First-principles data

PBEsol run on SrGa2Al (Pnma), Si substituting for Al, 1 in 8 finished: near-Fermi-level density of states (DOS, window half-width ≈ 0.4 eV) = 0.306 states/eV per atom